compound & case & method & remark & initial-state oxygen 1s core-electron binding energy minus its mean value in the film without defects [eV] & initial-state chemical shift of the O 1s XPS binding energy from the same atom's defect-free value [eV] \\
\hline
InGaZnO$_4$ in a low-density amorphous state at 5.24 g/cm³ & O atom (bonded to 1 In, 1 Ga and 2 Zn; 2.81 Å from the defect) at an O vacancy holding one H (charge +1; as H on metal; the missing O was bonded to 1 In, 2 Ga and 1 Zn; nearest metals Ga at 2.0 Å, Ga at 2.0 Å, Zn at 2.1 Å, In at 2.4 Å and Zn at 3.7 Å) & r²SCAN & not checked against measurements; a learned potential made the glass; the structure isn't a minimum in HSE06; without the cell's charged background, about 0.2 eV higher per unit of positive charge; with the core hole its sign may differ & 0.60 & 0.30 \\